{"compound": "La7O7(O3)(O2)3", "space_group": "Cm, No. 8", "method": "r2SCAN", "remark": "the magnetic order is undecided", "magnetic moment [μB per atom]": 0.0}
{"compound": "BaMg3Ga2Ge2O10Cl2", "space_group": "P2_1/m, No. 11", "method": "HSE06", "computed band-gap energy [eV]": 5.6}
{"compound": "Ba2Sc8Ir5Al3", "space_group": "I4/mmm, No. 139", "method": "PBEsol", "rigidity modulus [GPa]": 19, "E [GPa]": 48}
{"compound": "CaPtAl(201) slab", "space_group": "Pnma, No. 62", "method": "r2SCAN", "work function Φ [eV]": 3.4}